Relaxed structures from a DFT study of an ordered monolayer of the aminosilane C10H12F5NSi (O-H* + R-SiMe2(NMe2) → O-SiMe2R* + HNMe2, R = pentafluorophenyl) on hydroxylated α-Al2O3(0001), with 15.3 bridging OH per nm²

They can include metastable forms, forms that only their symmetry keeps from distorting, and reference structures, such as a clean host or a free molecule. Many lattices were held, and may come from another functional. Learned potentials proposed many of the starting structures, and made any amorphous part.

A slab (21 Al, 16 C, 10 F, 19 H, 36 O and 2 Si atoms), relaxed in rev-vdW-DF2 with the first 15 atoms held:
104
Lattice="2.6948 7.7793 0 -5.3896 6.2234 0 0 0 36" pbc="T T F"
Al -0.897 4.668 1
Al -5.389 6.224 1
Al -1.796 9.335 1
O -0.621 3.009 1.137
O -2.472 5.258 1.137
O 0.401 5.737 1.137
O -4.091 7.293 1.137
O -1.519 7.677 1.137
O 1.121 8.369 1.137
O -3.37 9.925 1.137
O -0.498 10.404 1.137
O -2.417 12.344 1.137
Al 0.899 2.594 2.002
Al -3.592 4.149 2.002
Al 0.001 7.261 2.002
Al -1.791 2.077 2.296
Al 1.796 5.192 2.299
Al -2.697 6.739 2.296
O -0.239 1.622 3.332
O -2.182 3.672 3.301
O 0.608 4.037 3.304
O -3.876 5.591 3.319
O -1.121 6.294 3.293
O 1.413 6.791 3.306
O -3.09 8.332 3.259
O -0.262 8.715 3.296
O -2.012 10.961 3.31
Al -1.789 9.316 4.141
Al -0.901 4.681 4.206
Al -5.377 6.225 4.266
Al 0.878 2.57 4.615
Al -3.574 4.161 4.644
Al 0.003 7.262 4.622
O 0.228 5.64 5.44
O -3.165 9.765 5.421
O -2.274 5.136 5.531
O -4.266 7.198 5.458
O -1.506 7.934 5.458
O -0.62 10.313 5.492
O -0.614 3.269 5.584
O 1.297 8.167 5.615
O -2.448 12.579 5.552
Al -3.576 11.307 6.201
Al -1.733 2.03 6.391
Al -2.717 6.794 6.368
Al -1.763 9.386 6.747
Al -0.931 4.748 6.893
Al 2.597 7.705 7.107
O -3.788 5.782 7.549
O -1.302 6.388 7.549
O -2.198 10.977 7.488
H -1.46 11.624 7.538
O -0.371 1.632 7.582
H 0.457 2.163 7.571
O 0.74 4.557 7.599
O -2.976 8.322 7.598
O -0.217 8.99 7.615
H -0.604 7.07 7.652
O -1.843 3.81 8.224
H 1.037 5.088 8.367
H -3.474 5.764 8.468
H -2.7 8.038 8.489
H -0.04 9.197 8.551
O 1.842 6.984 8.685
H 0.947 2.861 9.269
H 0.078 6.038 9.646
H -1.693 10.815 9.666
Si -1.228 3.923 9.786
H -0.247 1.748 9.944
H -1.587 6.423 9.944
H -3.386 10.419 9.925
C 0.178 2.75 10.036
H -3.948 6.966 9.956
H -3.226 5.332 10.104
C -0.807 5.701 10.198
Si -2.926 12.854 10.204
F 0.05 8.94 10.284
C -2.563 11.035 10.289
C -4.016 6 10.466
H 0.623 2.857 11.026
C -2.315 3.296 11.316
H -0.614 5.803 11.262
H -2.372 10.746 11.326
C -0.102 9.771 11.375
H -3.782 6.187 11.52
C 1.687 6.851 12.042
F 0.912 4.568 12.245
F -0.177 1.305 12.313
F -1.317 7.961 12.356
C -0.797 9.206 12.437
C -2.519 3.996 12.516
F -2.067 5.266 12.705
C 1.188 5.78 12.806
C 1.972 7.962 12.85
C -1.014 9.966 13.582
C -0.508 11.259 13.621
C 0.939 5.811 14.177
C 1.758 8.046 14.225
F -1.697 9.455 14.621
F -3.38 4.235 14.724
F 0.434 4.725 14.799
F -0.638 1.404 14.891
C 1.22 6.962 14.905
F 0.988 7.018 16.226

A slab (21 Al, 16 C, 10 F, 19 H, 36 O and 2 Si atoms), relaxed in rev-vdW-DF2 with the first 15 atoms held:
104
Lattice="2.6948 7.7793 0 -5.3896 6.2234 0 0 0 36" pbc="T T F"
Al -0.897 4.668 1
Al -5.389 6.224 1
Al -1.796 9.335 1
O -0.621 3.009 1.137
O -2.472 5.258 1.137
O 0.401 5.737 1.137
O -4.091 7.293 1.137
O -1.519 7.677 1.137
O 1.121 8.369 1.137
O -3.37 9.925 1.137
O -0.498 10.404 1.137
O -2.417 12.344 1.137
Al 0.899 2.594 2.002
Al -3.592 4.149 2.002
Al 0.001 7.261 2.002
Al -1.791 2.07 2.296
Al -2.697 6.742 2.296
Al -3.59 11.413 2.299
O -0.21 1.607 3.308
O -2.199 3.656 3.289
O 0.625 4.04 3.296
O -3.872 5.61 3.309
O -1.123 6.297 3.275
O 1.397 6.796 3.306
O -3.098 8.329 3.322
O -0.275 8.727 3.327
O -2.015 10.944 3.288
Al -0.905 4.671 4.145
Al -1.807 9.331 4.214
Al -5.381 6.215 4.252
Al -3.603 4.166 4.613
Al -0.006 7.281 4.628
Al -4.48 8.788 4.643
O 0.188 5.626 5.413
O -0.624 3.187 5.456
O -2.26 5.107 5.468
O -1.516 7.899 5.5
O -3.149 9.813 5.539
O -0.756 10.336 5.535
O -2.417 12.524 5.455
O -4.316 7.197 5.602
O 1.357 8.269 5.557
Al 1.74 5.211 6.242
Al 0.813 9.874 6.257
Al -2.66 6.687 6.42
Al -0.849 4.634 6.758
Al -1.777 9.34 6.928
Al -5.361 6.268 7.053
O 0.742 4.224 7.505
O 1.62 6.498 7.546
O -0.113 8.788 7.492
H 0.986 3.281 7.623
O -1.864 3.402 7.596
O -3.753 5.662 7.56
O -1.236 6.181 7.61
H -0.475 6.806 7.591
O -3.007 8.155 7.591
H -3.611 4.7 7.679
O -1.957 10.562 8.322
H 1.62 6.136 8.448
H 0.207 8.917 8.402
H -1.77 3.213 8.545
H -2.985 7.806 8.499
O -0.278 1.031 8.688
H -1.283 7.619 9.339
H -4.413 8.865 9.655
H 0.741 4.36 9.791
H -3.49 5.103 9.75
Si -2.217 9.963 9.86
H -2.858 6.719 9.988
H 0.592 6.793 9.982
C -1.206 8.408 10.094
H -0.155 8.728 10.13
H -3.287 12.084 10.096
Si 0.024 0.4 10.217
C -4.047 9.758 10.182
C -3.611 6.012 10.343
F -1.976 3.153 10.375
C 1.563 6.732 10.485
H -1.399 7.96 11.071
H 1.118 3.438 11.241
H -3.376 5.809 11.393
C -1.447 10.902 11.403
C -2.779 3.408 11.467
H 1.358 6.509 11.538
C -0.097 1.228 12.049
F -3.131 7.966 12.21
F 0.285 8.448 12.377
C -2.129 3.999 12.543
F -0.823 4.333 12.479
C -2.122 11.192 12.597
C -4.356 7.839 12.792
F -3.446 10.927 12.762
C 1.475 8.873 12.879
C -2.86 4.302 13.689
C -1.521 11.777 13.714
C -4.334 8.116 14.158
C 1.435 9.137 14.249
F -2.26 4.868 14.75
F -3.184 8.497 14.754
F -2.248 12.05 14.816
C -0.109 1.772 14.906
F 0.276 9.013 14.931
F -0.121 2.043 16.221

A slab (21 Al, 16 C, 10 F, 19 H, 36 O and 2 Si atoms), relaxed in rev-vdW-DF2 with the first 15 atoms held:
104
Lattice="2.6948 7.7793 0 -5.3896 6.2234 0 0 0 36" pbc="T T F"
Al -0.897 4.668 1
Al -5.389 6.224 1
Al -1.796 9.335 1
O -0.621 3.009 1.137
O -2.472 5.258 1.137
O 0.401 5.737 1.137
O -4.091 7.293 1.137
O -1.519 7.677 1.137
O 1.121 8.369 1.137
O -3.37 9.925 1.137
O -0.498 10.404 1.137
O -2.417 12.344 1.137
Al 0.899 2.594 2.002
Al -3.592 4.149 2.002
Al 0.001 7.261 2.002
Al -2.691 6.75 2.296
Al 0.894 9.855 2.298
Al -3.59 11.407 2.297
O -0.221 1.633 3.294
O -2.184 3.67 3.283
O 0.625 4.043 3.326
O -3.864 5.602 3.287
O -1.127 6.287 3.318
O 1.399 6.775 3.274
O -3.082 8.352 3.31
O -0.289 8.705 3.315
O -2.024 10.952 3.315
Al -5.387 6.221 4.139
Al -0.893 4.657 4.211
Al -1.788 9.341 4.27
Al -0.008 7.249 4.623
Al -4.481 8.843 4.643
Al -0.909 11.906 4.61
O -4.246 7.207 5.444
O 1.321 8.238 5.447
O -0.648 3.242 5.542
O -2.276 5.063 5.504
O 0.219 5.636 5.49
O -1.544 7.914 5.545
O -0.666 10.326 5.478
O -2.407 12.601 5.461
O -3.174 9.77 5.618
Al -2.648 6.652 6.23
Al 0.875 9.792 6.292
Al -3.571 11.471 6.399
Al 0.014 0.073 6.735
Al -0.929 4.681 6.92
Al -1.929 9.355 7.122
O -0.414 1.645 7.539
O 0.714 4.24 7.547
O -3.785 5.957 7.505
O -0.227 8.993 7.54
H 0.277 2.344 7.579
O -1.322 6.349 7.551
H -0.549 6.957 7.555
O -2.166 11.056 7.622
O 1.567 6.762 7.653
H -1.363 11.618 7.688
O -1.926 3.849 8.248
H -3.543 6.164 8.421
H 0.963 4.289 8.485
H 1.941 6.426 8.49
H 0.059 9.038 8.469
O -2.676 8.631 8.68
H 1.353 8.798 9.446
H -4.931 7.101 9.745
H -0.215 7.236 9.723
H 0.919 3.267 9.844
Si -1.536 3.484 9.824
H 0.484 5.012 9.935
H -3.799 5.722 9.852
H -1.312 5.937 10.117
Si -2.611 7.906 10.176
H -0.229 9.304 10.155
C 0.856 9.465 10.158
C 0.212 3.998 10.26
C -4.051 6.708 10.262
F -1.907 11.162 10.263
C -1.024 6.952 10.401
H 1.188 9.179 11.156
H 0.353 4.011 11.337
C -2.623 4.155 11.335
H -4.324 6.503 11.3
H -0.636 6.935 11.425
C -1.303 11.7 11.367
C -2.848 8.672 12.051
F 0.165 2.001 12.215
F 1.899 5.652 12.309
F -0.503 9.048 12.419
C -2.153 12.053 12.408
C -2.139 4.727 12.522
F -0.818 4.984 12.729
C -4.046 8.605 12.789
C -1.773 8.993 12.895
C -1.624 12.656 13.545
C -2.948 5.095 13.6
C -4.191 8.881 14.148
C -1.853 9.276 14.26
F -2.425 13.019 14.562
F -0.016 2.576 14.73
F -2.406 5.669 14.694
C -3.081 9.235 14.904
F -0.739 9.608 14.947
F -3.191 9.513 16.212

A slab (28 Al, 16 C, 10 F, 22 H, 48 O and 2 Si atoms), relaxed in rev-vdW-DF2 with the first 20 atoms held:
126
Lattice="-8.9827 3.1117 0 -2.6948 -7.7793 0 0 0 36" pbc="T T F"
Al -3.592 -3.111 1
Al -8.084 -1.556 1
Al 0.001 0 1
Al -4.49 1.556 1
O -4.269 -7.189 1.137
O -8.76 -5.633 1.137
O -5.887 -5.154 1.137
O -3.316 -4.77 1.137
O -10.379 -3.598 1.137
O -7.807 -3.214 1.137
O -5.167 -2.522 1.137
O -2.294 -2.043 1.137
O -9.658 -0.966 1.137
O -6.785 -0.487 1.137
O -4.214 -0.102 1.137
O -8.705 1.453 1.137
Al -1.796 -5.186 2.002
Al -6.287 -3.63 2.002
Al -2.694 -0.518 2.002
Al -7.185 1.038 2.002
Al -4.492 -5.704 2.299
Al -8.98 -4.146 2.301
Al -5.392 -1.039 2.3
Al -9.879 0.52 2.296
O -2.912 -6.155 3.297
O -7.4 -4.602 3.323
O -4.892 -4.116 3.294
O -2.073 -3.73 3.293
O -9.377 -2.55 3.305
O -6.582 -2.188 3.308
O -3.811 -1.481 3.292
O -1.293 -0.988 3.295
O -8.31 0.065 3.304
O -5.784 0.546 3.293
O -2.976 0.938 3.305
O -7.463 2.491 3.289
Al -11.667 -4.664 4.167
Al -3.596 -3.106 4.16
Al -8.087 -1.556 4.218
Al -4.491 1.54 4.195
Al -1.796 -5.169 4.634
Al -2.686 -0.505 4.639
Al -7.194 1.013 4.625
Al -6.294 -3.633 4.656
O -4.099 -7.268 5.53
O -3.316 -4.534 5.475
O -10.55 -3.68 5.497
O -4.979 -2.622 5.47
O -2.468 -2.139 5.473
O -6.987 -0.611 5.488
O -4.183 0.129 5.537
O -8.702 1.705 5.478
O -5.868 1.994 5.464
O -6.06 -5.274 5.555
O -7.854 -2.998 5.556
O -9.482 -1.097 5.553
Al -8.97 -4.248 6.338
Al -5.406 -1.03 6.413
Al -9.87 0.545 6.415
Al -4.462 -5.662 6.453
Al -3.603 -3.067 6.736
Al -2.711 -7.722 6.764
Al -7.161 -6.211 6.843
Al -8.15 -1.558 6.897
O -10.131 -5.033 7.585
O -7.653 -4.642 7.622
O -4.736 -4.19 7.611
O -2.063 -3.549 7.581
O -6.528 -2.019 7.569
O -4.01 -1.542 7.638
O -1.176 -1.067 7.611
H -3.223 -0.95 7.647
O -8.482 0.082 7.628
O -5.71 0.467 7.581
H -7.693 0.677 7.611
O -3.109 -6.194 7.671
H -2.377 -5.534 7.727
H -6.915 -3.992 7.676
O -5.74 -6.567 7.999
O -9.123 -2.463 8.221
H -9.948 -4.64 8.453
H -4.433 -4.477 8.488
H -1.934 -3.335 8.519
H -6.27 -2.029 8.503
H -0.855 -1.326 8.492
H -5.58 0.234 8.515
H -3.092 -1.466 9.67
Si -3.1 0.99 9.651
Si -9.066 -2.06 9.817
H -7.666 -0.068 9.775
H -8.058 -5.726 9.873
F -6.027 -3.664 9.929
F -11.097 -4.412 10.032
H -2.533 -4.61 10.165
H -1.5 -3.128 10.2
H -1.474 -0.867 10.21
C -2.555 -0.697 10.242
H -6.629 -1.454 10.252
H -5.441 0.302 10.283
C -4.83 1.215 10.341
C -7.62 -1 10.352
C -1.556 -4.199 10.457
C -4.875 -5.533 10.849
C -5.161 -4.166 10.863
C -10.185 -4.482 11.057
C -9.147 -3.554 11.087
H -2.857 -0.784 11.296
H -7.741 -0.755 11.416
H -4.725 1.419 11.419
H -1.49 -4.223 11.558
F -4.948 -1.94 11.721
C -4.671 -3.258 11.799
F -8.734 1.431 11.884
C -4.13 -5.943 11.965
C -7.707 2.301 12.002
F -3.842 -7.25 12.194
C -8.345 -3.668 12.228
F -7.324 -2.801 12.466
C -3.645 -5.083 12.948
C -3.9 -3.721 12.858
C -6.857 2.216 13.098
C -8.517 -4.64 13.213
F -3.407 -2.864 13.768
F -2.89 -5.56 13.961
F -7.032 1.259 14.026
F -7.678 -4.703 14.269

A slab (28 Al, 16 C, 10 F, 22 H, 48 O and 2 Si atoms), relaxed in rev-vdW-DF2 with the first 20 atoms held:
126
Lattice="-8.9827 3.1117 0 -2.6948 -7.7793 0 0 0 36" pbc="T T F"
Al -3.592 -3.111 1
Al -8.084 -1.556 1
Al 0.001 0 1
Al -4.49 1.556 1
O -4.269 -7.189 1.137
O -8.76 -5.633 1.137
O -5.887 -5.154 1.137
O -3.316 -4.77 1.137
O -10.379 -3.598 1.137
O -7.807 -3.214 1.137
O -5.167 -2.522 1.137
O -2.294 -2.043 1.137
O -9.658 -0.966 1.137
O -6.785 -0.487 1.137
O -4.214 -0.102 1.137
O -8.705 1.453 1.137
Al -1.796 -5.186 2.002
Al -6.287 -3.63 2.002
Al -2.694 -0.518 2.002
Al -7.185 1.038 2.002
Al -4.493 -5.705 2.3
Al -8.979 -4.147 2.302
Al -5.391 -1.037 2.301
Al -9.88 0.519 2.295
O -2.911 -6.159 3.301
O -7.401 -4.601 3.322
O -4.893 -4.119 3.295
O -2.076 -3.734 3.29
O -9.378 -2.553 3.302
O -6.58 -2.185 3.303
O -3.811 -1.482 3.292
O -1.297 -0.991 3.293
O -8.307 0.068 3.296
O -5.783 0.554 3.3
O -2.979 0.937 3.307
O -7.46 2.494 3.293
Al -3.596 -3.11 4.161
Al -8.085 -1.55 4.196
Al -4.492 1.549 4.205
Al -8.975 3.108 4.166
Al -10.777 -2.07 4.634
Al -2.694 -0.513 4.638
Al -7.185 1.035 4.635
Al -6.298 -3.633 4.655
O -4.104 -7.278 5.524
O -3.312 -4.542 5.482
O -10.553 -3.687 5.518
O -7.844 -2.997 5.546
O -4.976 -2.621 5.458
O -2.472 -2.152 5.474
O -9.48 -1.09 5.525
O -6.98 -0.597 5.484
O -4.193 0.128 5.539
O -8.713 1.693 5.465
O -5.869 2.016 5.504
O -6.067 -5.281 5.552
Al -4.466 -5.67 6.431
Al -8.974 -4.195 6.427
Al -5.396 -1.032 6.409
Al -9.873 0.524 6.408
Al -3.608 -3.072 6.742
Al -2.718 -7.746 6.753
Al -8.126 -1.543 6.83
Al -7.179 -6.222 6.85
O -6.525 -2.022 7.544
O -10.156 -5.095 7.577
O -4.782 -4.193 7.567
O -2.08 -3.576 7.616
O -4.012 -1.552 7.638
O -1.178 -1.107 7.588
O -8.494 0.038 7.637
O -3.13 -6.221 7.674
H -2.402 -5.553 7.716
O -7.615 -4.65 7.668
H -6.857 -4.016 7.657
H -3.235 -0.951 7.685
O -5.697 0.456 7.657
H -7.714 0.641 7.667
O -5.763 -6.645 7.987
O -9.175 -2.539 7.998
H -0.835 -1.401 8.449
H -9.959 -4.969 8.518
H -4.56 -4.393 8.491
H -1.93 -3.35 8.55
H -6.274 -1.914 8.473
H -5.415 0.182 8.549
Si -5.43 -6.694 9.61
Si -8.971 -2.621 9.636
H -0.549 -0.049 9.811
H -8.797 -5.055 9.928
H -6.538 -3.082 9.91
H -3.674 -5.002 9.951
H -6.866 -1.32 10.113
H -1.877 -1.247 10.063
H -10.517 -4.581 10.176
H -5.257 -4.186 10.169
C -1.546 -0.215 10.232
C -4.704 -5.115 10.328
C -9.474 -4.286 10.334
C -7.242 -2.336 10.294
F -8.244 0.434 10.35
F -4.054 -1.734 10.404
C -9.832 -1.316 10.832
C -4.182 0.625 10.86
C -4.445 -0.709 11.213
C -9.211 -0.097 11.152
H -1.473 -0.056 11.32
H -4.63 -5.241 11.417
H -9.341 -4.27 11.425
H -7.291 -2.478 11.385
F -2.393 -6.047 11.708
F -7.051 -4.91 11.686
C -1.788 -4.832 11.792
C -4.626 1.544 11.819
C -9.472 0.639 12.306
C -5.068 -1.101 12.396
F -8.774 1.764 12.581
F -5.23 -2.411 12.692
C -2.143 -4.09 12.918
C -5.308 1.207 12.987
C -1.485 -2.895 13.183
C -5.532 -0.133 13.283
F -8.408 -5.612 13.845
F -3.088 -4.542 13.769
F -1.791 -2.164 14.27
F -6.174 -0.489 14.409

A slab (28 Al, 16 C, 10 F, 22 H, 48 O and 2 Si atoms), relaxed in rev-vdW-DF2 with the first 20 atoms held:
126
Lattice="-8.9827 3.1117 0 -2.6948 -7.7793 0 0 0 36" pbc="T T F"
Al -3.592 -3.111 1
Al -8.084 -1.556 1
Al 0.001 0 1
Al -4.49 1.556 1
O -4.269 -7.189 1.137
O -8.76 -5.633 1.137
O -5.887 -5.154 1.137
O -3.316 -4.77 1.137
O -10.379 -3.598 1.137
O -7.807 -3.214 1.137
O -5.167 -2.522 1.137
O -2.294 -2.043 1.137
O -9.658 -0.966 1.137
O -6.785 -0.487 1.137
O -4.214 -0.102 1.137
O -8.705 1.453 1.137
Al -1.796 -5.186 2.002
Al -6.287 -3.63 2.002
Al -2.694 -0.518 2.002
Al -7.185 1.038 2.002
Al -4.491 -5.703 2.298
Al -8.981 -4.149 2.298
Al -0.901 -2.594 2.299
Al -5.387 -1.038 2.303
O -2.909 -6.15 3.294
O -7.408 -4.603 3.303
O -4.889 -4.12 3.307
O -2.08 -3.733 3.307
O -9.379 -2.553 3.302
O -6.576 -2.186 3.294
O -3.803 -1.494 3.305
O -1.298 -1.004 3.293
O -8.309 0.067 3.296
O -5.79 0.564 3.305
O -2.977 0.938 3.288
O -7.462 2.491 3.297
Al -2.696 -7.776 4.16
Al -7.175 -6.225 4.178
Al -3.595 -3.118 4.207
Al -8.088 -1.554 4.171
Al -1.801 -5.179 4.644
Al -6.296 -3.63 4.64
Al -2.689 -0.528 4.643
Al -7.188 1.04 4.641
O -4.088 -7.273 5.458
O -6.113 -5.247 5.53
O -3.292 -4.538 5.544
O -10.562 -3.7 5.496
O -7.821 -3.028 5.532
O -4.972 -2.634 5.476
O -2.463 -2.167 5.545
O -9.494 -1.086 5.542
O -6.972 -0.623 5.457
O -4.218 0.123 5.472
O -8.706 1.686 5.481
O -8.586 -5.726 5.559
Al -4.51 -5.68 6.441
Al -5.378 -1.062 6.379
Al -9.028 -4.152 6.464
Al -9.849 0.534 6.465
Al -2.745 -7.737 6.725
Al -8.077 -1.562 6.758
Al -4.522 1.548 6.786
Al -3.57 -3.099 6.853
O -5.659 -6.727 7.584
O -3.141 -6.225 7.639
O -4.762 -4.213 7.647
O -6.533 -2.077 7.59
O -1.178 -1.085 7.576
O -8.457 -0.007 7.597
O -5.704 0.388 7.563
H -2.398 -5.592 7.726
O -10.216 -5.099 7.661
H -5.65 -3.783 7.657
O -9.204 -2.686 7.692
O -4.028 -1.535 7.662
H -3.273 -0.896 7.685
H -7.696 0.619 7.658
O -7.633 -4.863 8.004
O -2.109 -3.446 7.957
H -5.407 0.06 8.429
H -5.381 -6.446 8.472
H -6.351 -1.865 8.52
H -0.971 -1.197 8.516
H -10.222 -4.733 8.562
H -8.835 -2.921 8.564
Si -7.563 -5.188 9.629
Si -1.902 -3.487 9.612
H -5.145 -4.615 9.88
H -10.651 -2.768 9.886
H -8.45 -0.858 9.866
H -3.379 -5.49 10.014
H -6.678 0.779 10.006
H -8.71 0.884 10
H -5.438 -6.356 10.152
F -1.194 -0.398 10.187
C -9.138 -0.094 10.244
H -4.994 0.167 10.152
C -5.841 -5.343 10.301
C -2.382 -5.149 10.291
C -5.664 1.03 10.333
F -6.303 -2.41 10.421
C -8.229 -3.786 10.792
C -2.706 -2.154 10.843
C -2.073 -0.931 11.099
C -7.376 -2.758 11.2
F -10.243 -4.951 11.345
H -9.198 -0.166 11.346
H -5.89 -5.212 11.393
H -2.296 -5.15 11.387
H -5.684 1.145 11.43
C -9.296 -4.027 11.665
F -4.206 -3.728 11.859
C -3.543 -2.545 11.895
C -2.208 -0.182 12.265
F -4.204 -6.821 12.448
C -7.525 -2.039 12.38
F -6.697 -1.019 12.685
C -9.475 -3.361 12.874
C -3.738 -1.826 13.075
C -8.581 -2.353 13.233
C -3.065 -0.627 13.267
F -10.518 -3.645 13.678
F -4.55 -2.307 14.041
F -8.766 -1.654 14.365
F -3.226 0.087 14.395

A slab (35 Al, 16 C, 10 F, 25 H, 60 O and 2 Si atoms), relaxed in rev-vdW-DF2 with the first 25 atoms held:
148
Lattice="-9.881 7.7793 0 -2.6948 -7.7793 0 0 0 36" pbc="T T F"
Al -2.694 -7.779 1
Al -3.592 -3.111 1
Al -8.084 -1.556 1
Al -4.49 1.556 1
Al -8.982 3.112 1
O -5.887 -5.154 1.137
O -3.316 -4.77 1.137
O -7.807 -3.214 1.137
O -5.167 -2.522 1.137
O -2.294 -2.043 1.137
O -9.658 -0.966 1.137
O -6.786 -0.487 1.137
O -4.214 -0.102 1.137
O -1.574 0.59 1.137
O -11.277 1.069 1.137
O -8.705 1.453 1.137
O -6.065 2.146 1.137
O -10.557 3.702 1.137
O -7.684 4.181 1.137
O -9.604 6.121 1.137
Al -1.796 -5.186 2.002
Al -6.287 -3.63 2.002
Al -2.694 -0.518 2.002
Al -7.185 1.038 2.002
Al -8.084 5.705 2.002
Al -4.49 -5.702 2.298
Al -5.389 -1.036 2.299
Al -9.881 0.519 2.298
Al -6.289 3.63 2.303
Al -10.778 5.185 2.3
O -2.916 -6.152 3.296
O -4.89 -4.108 3.303
O -2.083 -3.737 3.301
O -6.567 -2.177 3.3
O -3.817 -1.486 3.3
O -1.298 -1 3.286
O -11.059 -0.628 3.285
O -8.3 0.072 3.301
O -5.788 0.566 3.302
O -2.977 0.94 3.294
O -10.274 2.107 3.293
O -7.467 2.492 3.308
O -4.709 3.179 3.31
O -9.192 4.728 3.305
O -6.684 5.218 3.302
Al -3.594 -3.109 4.189
Al -8.083 -1.553 4.176
Al -4.485 1.558 4.179
Al -8.989 3.103 4.193
Al -9.877 7.775 4.163
Al -1.805 -5.189 4.641
Al -6.288 -3.624 4.646
Al -2.698 -0.516 4.631
Al -7.181 1.047 4.645
Al -8.08 5.696 4.643
O -3.338 -4.544 5.527
O -7.805 -2.987 5.508
O -4.986 -2.639 5.532
O -2.488 -2.149 5.484
O -9.465 -1.073 5.487
O -6.96 -0.591 5.5
O -4.22 0.139 5.487
O -1.394 0.474 5.483
O -11.459 0.946 5.467
O -8.681 1.682 5.538
O -5.901 2.058 5.545
O -3.366 2.538 5.533
O -10.365 3.583 5.479
O -9.613 6.336 5.472
O -7.856 4.062 5.554
Al -4.473 -5.725 6.447
Al -0.905 -2.597 6.398
Al -5.375 -1.028 6.432
Al -9.884 0.517 6.421
Al -6.281 3.66 6.477
Al -0.017 -0.002 6.747
Al -3.612 -3.094 6.805
Al -8.091 -1.524 6.764
Al -4.509 1.594 6.771
Al -9 3.134 6.814
O -3.092 -6.243 7.611
H -2.326 -5.62 7.636
O -2.041 -3.571 7.581
O -6.551 -2.023 7.635
O -1.176 -1.094 7.643
O -11.044 -0.475 7.576
O -5.664 0.463 7.63
O -2.963 1.114 7.607
O -10.199 2.001 7.592
O -9.435 4.688 7.633
H -6.894 -3.989 7.719
O -3.988 -1.526 7.658
H -3.206 -0.922 7.671
O -8.499 0.003 7.674
H -7.717 0.603 7.674
O -4.922 3.116 7.696
O -6.538 5.145 7.651
H -8.67 5.308 7.672
O -4.624 -4.181 7.911
O -7.562 2.779 7.974
H -1.818 -3.338 8.496
H -0.826 -1.392 8.503
H -10.863 -0.396 8.525
H -5.344 0.187 8.506
H -9.987 1.744 8.504
H -6.228 4.881 8.536
H -6.43 -1.787 8.57
H -2.808 1.272 8.55
Si -4.395 -4.33 9.546
Si -7.601 2.656 9.63
H -1.997 -5.144 9.832
H -7.301 0.228 9.752
F -8.41 5.716 9.848
H -4.156 2.976 9.951
H -9.945 3.486 9.972
H -3.197 -6.402 10.163
F -1.746 -2.616 10.244
H -5.75 1.032 10.225
C -2.979 -5.329 10.272
C -6.846 1.078 10.283
H -3.131 1.563 10.332
H -9.868 1.71 10.272
C -5.886 -5.111 10.37
C -4.146 -2.62 10.449
C -9.332 2.669 10.369
F -6.493 -2.327 10.768
C -2.897 -2.107 10.798
C -6.888 4.105 10.756
C -7.469 5.38 10.774
C -5.205 -1.992 11.101
H -7.125 1.001 11.344
H -2.922 -5.099 11.352
H -5.861 -4.867 11.445
H -9.221 2.823 11.457
C -9.919 -1.421 11.731
C -2.692 -1.082 11.717
F -10.535 -0.217 11.653
C -6.075 3.867 11.875
F -1.447 -0.626 11.98
C -5.059 -1.027 12.096
F -5.512 2.65 12.099
C -3.786 -0.549 12.395
C -9.066 -1.701 12.792
F -6.125 -0.558 12.778
C -8.496 -2.967 12.864
F -3.613 0.412 13.319
F -8.819 -0.775 13.734
F -7.662 -3.268 13.883
